Calculated properties

According to r²SCAN, tetragonal Ni₂CuAl₄ in I4/mmm, tetragonal has a cell volume per atom of 13.3 Å³/atom.

According to optB86b-vdW, orthorhombic Fe₅Ir in Amm2, orthorhombic has a calculated bandgap of 0.00 eV.

According to HSE06+D3(BJ), trigonal Sn₃S₄Te₂ in P3m1, trigonal (in the unit cell of Mo₃S₄Te₂) has a calculated bandgap of 0.00 eV.

At the rev-vdW-DF2 level, trigonal ordered PtS₀.₆Se₁.₂Te₀.₂ in P3m1, trigonal (+2.25% biaxial strain parallel to (0001)) shows a calculated bandgap of 0.00 eV.

At the MACE-MPA-0 (machine-learned potential) level, trigonal ordered BaAl₁.₅In₀.₅O₄ in P3, trigonal shows a lowest zone-center optical phonon frequency (negative if imaginary) of -65.60 1/cm.

At the PBEsol+SOC level, Rb2NaCoH6 in P-3m1 shows a calculated bandgap of 1.82 eV.

At the rev-vdW-DF2 level, 2H-WTe₂ in P6₃/mmc, hexagonal (under uniaxial strain of +0.75% in the [112̄0] direction) (remark: doubtful) shows a threshold energy for strong absorption (10 per micrometer) of 1.369 eV.

According to PET-MAD-S 1.6 (machine-learned potential), cubic Sr₂Au₆Ge in Fm3̄m, cubic (remark: without LO-TO splitting) has a highest phonon wavenumber at q = 0 (without LO–TO splitting) of 182 1/cm.

At the SevenNet-0 (machine-learned potential) level, BaCa3O4 in Cmmm shows a formation enthalpy of -2.77 eV atom⁻¹.

According to PET-OMat-S (machine-learned potential), orthorhombic Ni₃Cu₂Ga in Cmmm, orthorhombic has a formation enthalpy of -0.16 eV atom⁻¹.

At the r²SCAN level, cubic Ca₆AlSnO₂ in Fm3̄m, cubic (+1.5% biaxial strain parallel to (001)) shows a density ρ of 3.046 g/cm^3, an average nearest-neighbour interatomic distance of 2.612 Å, a shortest bond length from Sn to its first coordination sphere of 3.412 Å, a first-shell Sn bond distance (max.) of 3.464 Å and a lattice strain Δd/d0 of the (001) planes of -1.575 %.

At the r²SCAN level, rhombohedral ordered In₀.₂Al₀.₈P₀.₈Sb₀.₂ in R3m, rhombohedral (+3% biaxial strain parallel to (0001)) shows a hole eff. mass (directional harmonic avg.) of 0.292 m_0, an E(ε) − E(0) of 20.43 meV/atom and an average of the two in-plane principal stresses (tension taken as positive) of 4.525 GPa.